formula	theory	remark	forward activation energy from the local minimum immediately preceding the transition state [eV]	barrier of the reverse reaction from the nearest minimum on the product side of the transition state [eV]
C–Si bond scission of adsorbed SiC to C* and Si* on Rh(111)	non-spin-polarized r²SCAN+rVV10//rev-vdW-DF2	the same calculation in rev-vdW-DF2 missed its lab check; these minima needn't be the lowest	0.217	0.535
decomposition of surface-bound SiCl2 to surface-bound SiCl and chlorine adatom on Ru(0001)	non-spin-polarized r²SCAN+rVV10//rev-vdW-DF2 in VASP	the same calculation in rev-vdW-DF2 missed its lab check; these minima needn't be the lowest	0.084	0.871
decomposition of adsorbed cyclic CH(O)CHCHCHCH to adsorbed cyclopentadienyl and adsorbed atomic oxygen on the (111) surface of iridium	non-spin-polarized r²SCAN+rVV10//rev-vdW-DF2	the same calculation in rev-vdW-DF2 missed its lab check; these minima needn't be the lowest	1.058	1.550